Computed values

* a shorted capacitor of wurtzite Al0.67Sc0.33N (0001) between Mo(110) electrodes, 8 cation planes thick, ordered alloy with zigzag chains of the rarer cation, bcc Mo strained to fit the film, abrupt single-domain model, polarized from bottom to top, with one N moved from the film's outermost layer into the electrode at the bottom interface, one per 83 Å², neutral cell: PBEsol on r2SCAN+rVV10 geometries (remark: not checked against measurements; includes a change in the film far from the defect; includes a slide or shear of the stack) net energy of relocating that N atom into the electrode 1.16 eV